Relaxed structures from a DFT study of a vacancy of Ti in TiO2 (I41/amd)

They can include metastable forms and reference structures, such as a clean host or a free molecule. Learned potentials proposed many of the starting structures, and made any amorphous part.

A periodic cell (O108Ti53, charge -3, net moment 1 μB), relaxed in HSE06:
161
Lattice="-3.7775 7.5551 9.5809 -7.5551 3.7775 -9.5809 -13.2214 -1.8888 4.7904" pbc="T T T"
O -15.145 2.814 -6.403
O -11.398 2.854 -6.357
Ti -9.357 2.822 -6.101
O -7.548 2.813 -6.071
Ti -13.206 2.826 -5.999
Ti -5.781 2.827 -6.037
O -13.269 4.725 -5.563
O -9.457 4.718 -5.584
O -13.237 2.834 -3.984
O -5.624 2.838 -3.995
O -16.862 2.868 -4.027
O -9.432 6.603 -4.03
O -9.486 2.838 -3.936
Ti -16.994 4.704 -3.596
Ti -13.237 4.736 -3.618
Ti -9.433 4.696 -3.632
O -11.343 4.709 -3.2
O -7.563 4.712 -3.172
O -15.09 4.768 -3.154
O -18.859 1.61 -3.141
O -13.244 8.529 -1.677
O -9.413 8.49 -1.682
O -16.962 0.938 -1.591
O -13.227 0.916 -1.624
O -9.448 0.908 -1.615
O -5.664 0.955 -1.586
O -1.883 0.96 -1.605
O -20.773 4.723 -1.617
O -16.985 4.729 -1.615
O -5.671 4.721 -1.602
O -13.183 4.786 -1.592
O -9.482 4.779 -1.608
Ti -11.327 8.719 -1.376
Ti -11.342 0.801 -1.263
Ti -11.332 4.455 -1.28
Ti -15.148 0.945 -1.201
Ti -7.556 0.926 -1.208
Ti -3.774 0.921 -1.189
Ti -18.885 4.71 -1.2
Ti -15.102 4.742 -1.189
Ti -7.564 4.728 -1.208
O -11.336 2.747 -0.863
O -11.306 10.387 -0.907
O -7.591 2.837 -0.791
O -3.772 2.84 -0.778
O -15.08 2.851 -0.783
O -18.876 6.611 -0.787
O -15.097 6.622 -0.773
O -7.577 6.601 -0.795
O -18.867 2.862 -0.747
O -11.336 7.312 -0.18
O -11.322 4.687 0.662
O -11.335 0.925 0.777
O -7.565 0.947 0.778
O -15.12 0.955 0.786
O -3.766 0.953 0.794
O -18.878 4.732 0.788
O -15.111 4.736 0.783
O -7.554 4.72 0.769
O -15.129 8.491 0.778
Ti -11.343 2.718 1.237
Ti -18.879 2.817 1.178
Ti -15.114 2.837 1.187
Ti -7.568 2.823 1.175
Ti -3.775 2.829 1.19
Ti -22.614 6.581 1.173
Ti -18.876 6.599 1.18
Ti -15.108 6.62 1.213
Ti -7.541 6.605 1.202
Ti -15.061 10.384 1.246
Ti -11.324 6.387 1.314
O -16.997 2.846 1.619
O -13.215 2.849 1.583
O -9.446 2.834 1.59
O -5.674 2.836 1.607
O -20.747 6.601 1.583
O -16.988 6.607 1.622
O -13.219 6.589 1.669
O -9.429 6.595 1.665
O -9.435 9.646 1.66
O -13.31 10.31 1.678
O -11.324 2.864 3.133
O -11.345 -0.937 3.188
O -7.568 2.833 3.162
O -3.793 2.816 3.177
O -15.11 2.858 3.166
O -18.889 6.623 3.166
O -15.125 6.63 3.196
O -11.321 6.644 3.238
O -7.536 6.621 3.183
Ti -9.44 -0.952 3.608
Ti -17.017 2.829 3.591
Ti -13.247 2.831 3.6
Ti -9.421 2.838 3.602
Ti -5.655 2.841 3.576
Ti -1.869 2.814 3.572
Ti -20.765 6.611 3.599
Ti -17.008 6.615 3.606
Ti -13.239 6.636 3.636
Ti -9.409 6.641 3.64
Ti -5.648 6.629 3.603
Ti -13.248 -0.99 3.727
O -13.179 1.02 3.949
O -9.472 0.954 3.996
O -17.005 4.725 4.009
O -9.441 4.721 4.015
O -5.683 4.716 3.986
O -13.215 4.758 4.007
O -20.856 8.487 4.047
O -17.027 8.496 4.021
O -13.257 8.51 4.026
O -9.394 8.47 4.071
O -13.359 -0.794 5.52
O -13.227 2.877 5.544
O -20.634 6.557 5.539
O -17.008 2.838 5.562
O -9.444 2.826 5.554
O -5.66 2.835 5.555
O -17.022 6.601 5.572
O -13.215 6.62 5.59
O -9.434 6.596 5.608
O -5.678 6.608 5.564
Ti -13.222 0.93 5.959
Ti -17 4.721 5.987
Ti -13.215 4.738 5.976
Ti -9.456 4.727 5.986
Ti -5.712 4.723 5.959
Ti -20.838 8.478 6.043
Ti -17.045 8.516 5.998
Ti -9.417 8.535 6.002
Ti -13.212 8.556 5.986
O -3.776 4.719 6.325
O -11.317 0.926 6.401
O -15.131 1.013 6.413
O -18.879 4.682 6.414
O -15.114 4.727 6.403
O -11.336 4.718 6.406
O -7.575 4.699 6.385
O -18.898 8.496 6.402
O -15.122 8.454 6.398
O -11.326 8.518 6.411
O -7.547 8.492 6.432
O -16.996 4.71 7.967
O -13.221 4.717 7.967
O -9.442 4.721 7.967
Ti -15.095 4.684 8.375
Ti -11.329 4.724 8.388
Ti -7.556 4.735 8.386
O -15.102 2.822 8.774
O -18.872 6.61 8.804
O -15.118 6.573 8.797
O -11.333 6.611 8.794
O -7.557 6.611 8.805
O -15.097 4.707 10.358
O -11.331 4.725 10.354
Ti -18.851 6.623 10.796
Ti -15.148 6.564 10.838
Ti -11.345 6.603 10.794
O -17.004 6.611 11.157
O -13.233 6.6 11.202
O -9.48 6.609 11.217

A periodic cell (O108Ti53, charge -2), relaxed in HSE06:
161
Lattice="-3.7775 7.5551 9.5809 -7.5551 3.7775 -9.5809 -13.2214 -1.8888 4.7904" pbc="T T T"
O -15.101 2.794 -6.417
O -11.343 2.83 -6.413
O -7.561 2.827 -6.395
Ti -13.219 2.831 -5.994
Ti -9.448 2.801 -5.981
Ti -5.671 2.812 -5.996
O -13.211 4.717 -5.576
O -9.468 4.726 -5.574
O -17.014 2.805 -3.996
O -13.238 2.833 -4.014
O -5.715 2.824 -4.027
O -9.454 2.858 -4.005
O -9.461 6.616 -4.021
Ti -17.03 4.705 -3.592
Ti -13.28 4.722 -3.604
Ti -9.47 4.705 -3.625
O -15.116 4.722 -3.188
O -11.349 4.718 -3.179
O -7.594 4.735 -3.207
O -5.689 4.728 -1.67
O -16.994 0.942 -1.603
O -9.431 0.917 -1.6
O -5.652 0.923 -1.63
O -1.894 0.904 -1.621
O -13.221 0.958 -1.613
O -20.774 4.682 -1.579
O -17.004 4.725 -1.631
O -13.235 4.711 -1.635
O -9.443 4.72 -1.619
O -13.214 8.45 -1.613
O -9.447 8.462 -1.616
Ti -11.328 4.654 -1.28
Ti -7.552 0.945 -1.209
Ti -3.766 0.939 -1.21
Ti -15.094 0.983 -1.187
Ti -11.324 0.993 -1.212
Ti -18.937 4.72 -1.227
Ti -15.129 4.713 -1.199
Ti -7.536 4.726 -1.192
Ti -11.327 8.487 -1.199
O -18.9 2.824 -0.805
O -15.126 2.844 -0.823
O -11.245 2.822 -0.839
O -7.528 2.828 -0.799
O -3.77 2.829 -0.798
O -18.897 6.614 -0.79
O -15.1 6.61 -0.778
O -7.562 6.609 -0.787
O -11.329 10.31 -0.76
O -11.295 6.522 -0.691
O -11.397 0.927 0.8
O -7.542 0.946 0.777
O -3.771 0.937 0.763
O -15.013 0.992 0.798
O -18.916 4.723 0.761
O -15.216 4.733 0.767
O -7.479 4.727 0.751
O -15.139 8.497 0.776
O -11.348 8.467 0.818
O -11.616 4.606 0.853
Ti -19.004 2.833 1.151
Ti -7.485 2.824 1.187
Ti -3.737 2.829 1.183
Ti -15.341 2.865 1.236
Ti -22.668 6.585 1.175
Ti -18.896 6.611 1.179
Ti -15.121 6.613 1.206
Ti -7.562 6.6 1.207
Ti -11.386 6.715 1.235
Ti -15.107 10.383 1.189
Ti -11.341 10.439 1.203
O -12.702 3.769 1.253
Ti -11.19 2.674 1.378
O -17.091 2.794 1.511
O -5.621 2.839 1.595
O -9.343 2.945 1.573
O -9.469 6.502 1.61
O -20.788 6.612 1.612
O -17.025 6.625 1.614
O -13.254 6.618 1.621
O -13.235 10.361 1.617
O -15.209 2.87 3.025
O -11.313 -0.974 3.185
O -11.156 2.622 3.169
O -7.489 2.814 3.15
O -3.761 2.844 3.157
O -18.904 6.606 3.167
O -15.143 6.614 3.175
O -11.339 6.637 3.197
O -7.56 6.616 3.163
Ti -9.439 -0.955 3.598
Ti -13.215 -0.902 3.627
Ti -16.956 2.834 3.581
Ti -9.416 2.819 3.612
Ti -5.636 2.84 3.589
Ti -1.847 2.831 3.569
Ti -13.246 6.54 3.644
Ti -20.786 6.601 3.589
Ti -17.017 6.606 3.59
Ti -9.458 6.584 3.587
Ti -5.652 6.628 3.593
O -13.245 0.832 4.046
O -9.337 0.903 4.032
O -17.029 4.728 4.005
O -9.436 4.716 4.018
O -5.657 4.732 4.015
O -20.768 8.479 4.024
O -17.002 8.498 4.017
O -13.239 8.531 4.028
O -9.431 8.486 4.001
O -13.223 4.809 4.075
O -16.97 2.836 5.544
O -13.211 -1.016 5.609
O -9.433 2.826 5.581
O -5.664 2.833 5.561
O -20.796 6.588 5.577
O -17.004 6.612 5.57
O -9.435 6.608 5.57
O -5.666 6.616 5.575
O -13.235 6.672 5.616
Ti -13.223 1.058 5.858
O -13.227 2.834 5.904
Ti -13.225 4.622 5.879
Ti -16.992 4.72 5.99
Ti -9.463 4.713 5.999
Ti -5.673 4.729 5.989
Ti -20.779 8.484 6.002
Ti -17.002 8.496 5.987
Ti -13.215 8.467 5.985
Ti -9.434 8.493 5.98
O -15.104 0.914 6.391
O -11.33 0.923 6.384
O -18.889 4.726 6.409
O -11.326 4.746 6.404
O -7.546 4.728 6.405
O -3.778 4.713 6.418
O -15.121 4.75 6.41
O -22.66 8.454 6.414
O -18.886 8.485 6.412
O -15.12 8.522 6.418
O -11.323 8.514 6.408
O -7.544 8.545 6.387
O -17.008 4.728 7.961
O -9.437 4.707 7.958
O -13.22 4.773 8.019
Ti -11.378 4.73 8.363
Ti -7.567 4.707 8.377
Ti -15.069 4.751 8.36
O -15.099 2.839 8.796
O -18.888 6.626 8.821
O -15.119 6.612 8.819
O -11.301 6.613 8.803
O -7.545 6.599 8.794
O -15.114 4.713 10.368
O -11.347 4.723 10.357
Ti -18.859 6.627 10.784
Ti -15.12 6.554 10.784
Ti -11.329 6.601 10.772
O -16.993 6.587 11.201
O -13.219 6.627 11.196
O -9.444 6.616 11.19

A periodic cell (O108Ti53, charge -4), relaxed in HSE06:
161
Lattice="-3.7775 7.5551 9.5809 -7.5551 3.7775 -9.5809 -13.2214 -1.8888 4.7904" pbc="T T T"
O -15.104 2.828 -6.41
O -11.339 2.837 -6.404
O -7.554 2.829 -6.394
Ti -13.221 2.841 -5.981
Ti -9.445 2.815 -5.97
Ti -5.676 2.832 -5.991
O -13.209 4.721 -5.568
O -9.458 4.73 -5.573
O -16.999 2.823 -4.013
O -13.231 2.837 -4.009
O -5.69 2.825 -4.022
O -9.456 2.862 -4.005
O -9.456 6.624 -4.018
Ti -17.007 4.736 -3.593
Ti -13.22 4.729 -3.575
Ti -9.445 4.723 -3.596
O -15.114 4.724 -3.18
O -11.346 4.734 -3.173
O -7.584 4.734 -3.186
O -17.001 0.92 -1.62
O -9.436 0.927 -1.601
O -5.66 0.933 -1.62
O -1.897 0.917 -1.619
O -13.228 0.957 -1.607
O -20.773 4.678 -1.571
O -17.004 4.746 -1.63
O -13.231 4.704 -1.613
O -9.452 4.736 -1.618
O -5.702 4.727 -1.636
O -13.224 8.486 -1.623
O -9.443 8.487 -1.623
Ti -3.77 0.943 -1.196
Ti -15.119 0.989 -1.177
Ti -11.324 1 -1.174
Ti -7.553 0.954 -1.2
Ti -18.944 4.713 -1.227
Ti -15.138 4.683 -1.192
Ti -11.323 4.696 -1.182
Ti -7.537 4.723 -1.221
Ti -11.336 8.498 -1.185
O -18.87 2.825 -0.8
O -15.168 2.831 -0.835
O -11.288 2.83 -0.83
O -7.551 2.832 -0.797
O -3.791 2.821 -0.786
O -18.901 6.618 -0.794
O -15.105 6.609 -0.778
O -11.344 6.595 -0.778
O -7.558 6.617 -0.787
O -11.335 10.34 -0.769
O -15.136 0.937 0.779
O -11.304 0.94 0.787
O -7.523 0.938 0.772
O -3.767 0.932 0.774
O -18.912 4.732 0.762
O -15.143 4.726 0.777
O -11.305 4.718 0.782
O -7.52 4.732 0.768
O -15.119 8.493 0.777
O -11.329 8.461 0.781
Ti -18.862 2.838 1.189
Ti -7.567 2.836 1.2
Ti -3.765 2.843 1.192
Ti -22.673 6.609 1.174
Ti -18.883 6.607 1.177
Ti -15.094 6.591 1.199
Ti -11.343 6.598 1.197
Ti -7.545 6.601 1.195
Ti -15.101 10.378 1.194
Ti -11.335 10.4 1.19
Ti -15.005 2.835 1.306
O -13.222 2.832 1.27
Ti -11.432 2.836 1.308
O -17.068 2.832 1.569
O -9.367 2.833 1.57
O -5.628 2.83 1.608
O -20.78 6.62 1.608
O -17.009 6.611 1.611
O -13.226 6.592 1.612
O -9.431 6.6 1.616
O -13.231 10.353 1.622
O -15.209 2.838 3.114
O -11.228 2.836 3.117
O -11.32 -0.968 3.174
O -7.507 2.835 3.159
O -3.762 2.845 3.168
O -18.893 6.616 3.163
O -15.125 6.63 3.171
O -11.321 6.624 3.175
O -7.544 6.614 3.168
Ti -16.944 2.833 3.546
Ti -9.492 2.831 3.544
Ti -13.219 -0.896 3.636
Ti -9.45 -0.938 3.59
Ti -5.665 2.836 3.574
Ti -1.863 2.824 3.572
Ti -20.784 6.61 3.58
Ti -17.002 6.614 3.59
Ti -13.221 6.556 3.633
Ti -9.443 6.603 3.585
Ti -5.646 6.627 3.591
O -9.421 0.932 4.006
O -17.018 4.737 4.009
O -9.416 4.73 4.008
O -5.653 4.724 4.012
O -20.772 8.493 4.009
O -17.004 8.505 4.017
O -13.226 8.536 4.025
O -9.432 8.493 4.009
O -13.223 0.839 4.063
O -13.226 4.821 4.065
O -13.221 -1.022 5.609
O -16.98 2.838 5.567
O -9.453 2.833 5.569
O -5.67 2.834 5.572
O -20.769 6.607 5.562
O -16.999 6.62 5.569
O -9.445 6.612 5.568
O -5.667 6.609 5.57
O -13.22 6.68 5.611
Ti -13.224 1.044 5.872
O -13.22 2.834 5.909
Ti -13.223 4.617 5.873
Ti -16.979 4.706 5.981
Ti -9.452 4.707 5.982
Ti -5.664 4.72 5.985
Ti -20.771 8.493 5.99
Ti -16.996 8.495 6.003
Ti -13.227 8.474 5.991
Ti -9.44 8.496 5.985
O -15.106 0.916 6.398
O -11.329 0.916 6.393
O -18.881 4.731 6.403
O -11.325 4.748 6.401
O -7.553 4.723 6.4
O -3.779 4.725 6.399
O -15.114 4.755 6.403
O -22.658 8.467 6.408
O -18.889 8.496 6.406
O -15.12 8.524 6.418
O -11.324 8.523 6.412
O -7.557 8.5 6.402
O -16.998 4.716 7.958
O -9.438 4.71 7.955
O -13.22 4.779 8.015
Ti -15.071 4.749 8.372
Ti -11.377 4.731 8.357
Ti -7.572 4.702 8.38
O -15.092 2.843 8.793
O -18.876 6.605 8.806
O -15.134 6.616 8.81
O -11.308 6.613 8.8
O -7.558 6.6 8.803
O -15.112 4.726 10.359
O -11.33 4.724 10.355
Ti -18.873 6.619 10.779
Ti -15.124 6.619 10.773
Ti -11.326 6.605 10.771
O -16.998 6.62 11.192
O -13.212 6.611 11.193
O -9.44 6.604 11.199
